Simulation summary

Calculations on the (10-10) surface of Sc2Zn3Al (P63/mmc) (4.5 Å film) with DFT-PBEsol yield a work function φ of 3.66 eV.

With rev-vdW-DF2, we obtain for Bi substituting for Ga in hexagonal GaTe (P63/mmc) (1 in 16) a DOS within ~0.4 eV of EF of 0.065 states/eV per atom.